First-principles data

Au3Ta (space group P4/mmm, no. 123)
functional: PBEsol
product of resistivity and electron mean free path in the ab plane: 7.309 10⁻¹⁶ Ω m²
ρ × λ parallel to the c axis: 13.41 10⁻¹⁶ Ω m²

BCTaV (space group P-6m2, no. 187)
functional: BEEF-vdW
product of resistivity and electron mean free path in the ab plane: 20.76 10⁻¹⁶ Ω m²
ρ × λ parallel to the c axis: 10.75 10⁻¹⁶ Ω m²

AsSeSn2 (space group R-3m, no. 166), on the lattice of Sn2AsTe
functional: PBEsol
product of resistivity and electron mean free path in the ab plane: 10.45 10⁻¹⁶ Ω m²
ρ × λ parallel to the c axis: 12.36 10⁻¹⁶ Ω m²

MoZn2 (space group R-3m), on the lattice of MoPd2
functional: PBEsol
product of resistivity and electron mean free path in the ab plane: 8.165 10⁻¹⁶ Ω m²
ρ × λ parallel to the c axis: 17.66 10⁻¹⁶ Ω m²

RuIr2 (space group I4/mmm), on the lattice of RuPt2
functional: r2SCAN
product of resistivity and electron mean free path in the ab plane: 4.393 10⁻¹⁶ Ω m²
ρ × λ parallel to the c axis: 6.040 10⁻¹⁶ Ω m²

HfNbMo3 (space group R3m)
functional: PBEsol
product of resistivity and electron mean free path in the ab plane: 7.691 10⁻¹⁶ Ω m²
ρ × λ parallel to the c axis: 10.30 10⁻¹⁶ Ω m²
isotropic Poisson ratio (VRH): 0.328
vL (polycrystal): 5.410 km s⁻¹
transverse acoustic velocity vT in polycrystalline form: 2.735 km s⁻¹
elastic Debye temperature θD: 357.9 K

Mg3AuAg2 (space group P4/mmm)
functional: PBEsol
product of resistivity and electron mean free path in the ab plane: 9.634 10⁻¹⁶ Ω m²
ρ × λ parallel to the c axis: 10.62 10⁻¹⁶ Ω m²
isotropic Poisson ratio (VRH): 0.305
vL (polycrystal): 4.053 km s⁻¹
transverse acoustic velocity vT in polycrystalline form: 2.148 km s⁻¹
elastic Debye temperature θD: 275.1 K

MoRu2Si (space group P4/mmm, no. 123)
functional: r2SCAN
product of resistivity and electron mean free path in the ab plane: 6.654 10⁻¹⁶ Ω m²
ρ × λ parallel to the c axis: 17.70 10⁻¹⁶ Ω m²